Calculated properties

MoWS4 (P-6m2), +1% biaxial strain in the (0001) plane, other dimensions held by PBE+D3(BJ) (remark: without LO-TO splitting) -> maximum zone-center phonon frequency (no LO-TO splitting) 462 cm-1
WNbS₂Se₂ (P3m1) by optB88-vdW -> volume 20.5 Å³ per atom
Zr4S2Se3Te3 (P3m1) by rVV10 -> near-Fermi-level density of states (DOS, window half-width ≈ 0.4 eV) 0.520 states/eV per atom, G_Hill 10.08 GPa, polycrystalline Young's modulus (Hill) 27.59 GPa, elastic modulus C11 80.25 GPa, elastic modulus C12 44.64 GPa, elastic modulus C13 17.11 GPa
Ge2SnN4 (P21/m) by GGA-PBEsol -> average of the 4 shortest interatomic distances from the Sn site 2.018 Å